According to r2SCAN, HfMoNi₆ (P-6m2) has a basal-plane ρe-ph at 300 K of 25.63 uOhm cm, a ρc (phonon-limited, 300 K) of 41.94 uOhm cm, an e-ph coupling constant of 0.372 and a conduction-electron mean free path at 300 K of 6.496 nm.
At the PBEsol level, TaNb₂Ru₂N₅ (P3m1) shows a ρ_calc of 10.19 g/cm³, a mean nearest-neighbor separation of 2.157 Å, a unit-cell parameter a of 2.925 Å, a c of 14.06 Å and an average distance from the Ru site to its 6 nearest neighbors of 2.253 Å.
At the r2SCAN level, Ta₂TiWC₂ (P3m1) shows a ρ0λ along c of 49.85 10⁻¹⁶ Ω m².
At the r2SCAN level, W₃Zn₂CdIn₆ (Fmmm) (in the W₃Zn₂CdAl₆ lattice) shows a mean nearest-neighbor separation of 2.674 Å and an average distance from the In site to its 12 nearest neighbors of 2.781 Å.